First-principles data

ZrMoN2 in P-6m2, #187, (11-20) facet, d_slab = 8.8 Å by GGA-PBEsol => density of states within about 0.2 eV of the Fermi level 0.498 states/eV per atom
WMoN2 in Imm2, (100) surface, 5.7 Å film by GGA-PBE (remark: doubtful) => density of states within about 0.2 eV of the Fermi level 0.377 states/eV per atom
ordered Sn0.5Ge0.5Sb in I-42d, #122, (110) facet, d_slab = 11.5 Å by LDA (remark: doubtful) => density of states within about 0.2 eV of the Fermi level 0.462 states/eV per atom
La2GaAl2As in Imm2, #44, (010) facet, d_slab = 6.5 Å by GGA-PBEsol => density of states within about 0.2 eV of the Fermi level 0.621 states/eV per atom
alpha-manganese telluride, (10-10) facet, d_slab = 7.3 Å by LDA (remark: not the ground state) => density of states within about 0.2 eV of the Fermi level 0.712 states/eV per atom, spin polarisation near the Fermi level -5.00 %, largest spin moment on one atom 4.022 μB
niobium (Nb) in Im-3m, #229, (110) facet, d_slab = 9.4 Å by GGA-PBEsol => density of states within about 0.2 eV of the Fermi level 1.354 states/eV per atom
Ti2CN in Pmmn, #59, (001) facet, d_slab = 18.1 Å by r²SCAN => density of states within about 0.2 eV of the Fermi level 0.309 states/eV per atom
AlCu in R-3m, #166, (11-20) facet, d_slab = 6.9 Å by GGA-PBEsol => density of states within about 0.2 eV of the Fermi level 0.376 states/eV per atom
Al2NP in R-3m, #166, (11-20) facet, d_slab = 7.8 Å by r²SCAN => density of states within about 0.2 eV of the Fermi level 0.248 states/eV per atom
SnCuO2 in P4mm, #99 by LDA (VWN) => density of states within about 0.2 eV of the Fermi level 0.464 states/eV per atom, mean Fermi velocity 3.221 10⁵ m/s
ordered Hf0.5Ti0.5Si in P21/m, #11, (010) facet, d_slab = 7.4 Å by optB86b-vdW => density of states within about 0.2 eV of the Fermi level 0.615 states/eV per atom
NbSi2, (0001) film, about 9 Å thick, with Ti for the outermost Nb by r²SCAN => density of states within about 0.2 eV of the Fermi level 0.681 states/eV per atom
CrB4 in Pnnm by GGA-PBEsol => density of states within about 0.2 eV of the Fermi level 0.084 states/eV per atom
Ba3LaAs2 in Immm, #71 by r²SCAN => density of states within about 0.2 eV of the Fermi level 0.774 states/eV per atom
YCI in C2/m by LDA => density of states within about 0.2 eV of the Fermi level 0.272 states/eV per atom
Mn2NiSi in I-4m2, #119, (100) facet, d_slab = 5.4 Å by GGA-PBEsol => density of states within about 0.2 eV of the Fermi level 0.982 states/eV per atom, spin polarisation near the Fermi level -16.08 %, largest spin moment on one atom 3.507 μB